## MgPbSn4Se6 [P2/m], +1.2% shear strain between [001] and [010]
SevenNet-l3i5 (machine-learned potential) results
remark: without LO-TO splitting
highest phonon wavenumber at q = 0 (without LO–TO splitting): 188 1/cm

## NbMn4In [F-43m]
HSE12s results
remark: without LO-TO splitting
highest phonon wavenumber at q = 0 (without LO–TO splitting): 362 1/cm

## Y4FeRuNi2 [I4/mmm], -1.5% (110) biaxial strain
PET-OMat-S (machine-learned potential) results
remark: without LO-TO splitting
highest phonon wavenumber at q = 0 (without LO–TO splitting): 209 1/cm

## Sn6Si3Ge [R3m], uniaxial [11-20] strain of -1%
MACE-MPA-0 (machine-learned potential) results
remark: without LO-TO splitting
highest phonon wavenumber at q = 0 (without LO–TO splitting): 301 1/cm

## ScGa4AlAs6 [P3m1]
PET-OMAD-S (machine-learned potential) results
remark: without LO-TO splitting
highest phonon wavenumber at q = 0 (without LO–TO splitting): 365 1/cm

## TiRuPdPt [Pmmm]
PBEsol results
remark: without LO-TO splitting
highest phonon wavenumber at q = 0 (without LO–TO splitting): 227 1/cm

## Ga4NAs2Sb [I-42m], pressurized to 1.5 GPa
r2SCAN results
remark: without LO-TO splitting
highest phonon wavenumber at q = 0 (without LO–TO splitting): 539 1/cm

## germanium dioxide (GeO2) [I41/amd]
PBEsol results
remark: without LO-TO splitting
highest phonon wavenumber at q = 0 (without LO–TO splitting): 797 1/cm
observed: GeO2 (rutile, P42/mnm): highest zone-centre phonon = 870 cm⁻¹ (B2g Raman)

## RbKSe [F-43m]
PBEsol results
remark: without LO-TO splitting
highest phonon wavenumber at q = 0 (without LO–TO splitting): 110 1/cm

## Ga3P2As [Imm2]
PET-OMAD-S (machine-learned potential) results
remark: without LO-TO splitting
highest phonon wavenumber at q = 0 (without LO–TO splitting): 363 1/cm

## BaSrB2S5 [P1]
r2SCAN results
remark: without LO-TO splitting
highest phonon wavenumber at q = 0 (without LO–TO splitting): 924 1/cm

## FrCs3I4 [Cmmm], on the lattice of FrCs3Br4
PBEsol results
remark: without LO-TO splitting
highest phonon wavenumber at q = 0 (without LO–TO splitting): 98 1/cm